At the r2SCAN level, LaNiZn [P-62m] shows a net magnetization of 0.00 Bohr magnetons per atom.